DFT results

Pb1 S2 Sn1 (R-3m, #166), (10-10) surface, film thickness 7.3 Å by MS2 => theoretical band gap 0.90 eV [experiment: bulk Pb1 S2 Sn1 (Pnma): optical gap 1.05 eV]
rhombohedral elemental antimony, (0001) surface, film thickness 3.7 Å by PBE+D3(BJ) => theoretical band gap 1.04 eV [experiment: bulk Sb (amorphous): band gap 0.1 eV]
pyrite-type HAlO₂, (001) surface, film thickness 7.1 Å by PBE => theoretical band gap 4.09 eV
Al6 Nb1 Ti1 (C2/m, #12), (010) surface, film thickness 9.6 Å by PBE => theoretical band gap 0.00 eV